DFT results

## NiTiO3 [C2/m]
DFT (r2SCAN) results
bulk modulus K: 142 GPa